DFT results

the Bethe-Salpeter equation (on r2SCAN's bands, from G0W0's gap) run on K2Ti3O7 (potassium titanium oxide) in P2_1/m, gap: G0W0 finished: calculated optical gap (first bright exciton, based on the G₀W₀ band gap) = 4.39 eV
the Bethe-Salpeter equation (on r2SCAN's bands, from G0W0's gap) run on Ba3SrNb2O9 in P63/m, gap: G0W0 finished: calculated optical gap (first bright exciton, based on the G₀W₀ band gap) = 4.93 eV
the Bethe-Salpeter equation (on r2SCAN's bands, from G0W0's gap) run on Rb2Ga2As2O7 in P-3m1, gap: G0W0 finished: calculated optical gap (first bright exciton, based on the G₀W₀ band gap) = 5.55 eV
the Bethe-Salpeter equation (on r2SCAN's bands, from G0W0's gap) run on KPO3 in P2_1/c, gap: G0W0 finished: calculated optical gap (first bright exciton, based on the G₀W₀ band gap) = 7.94 eV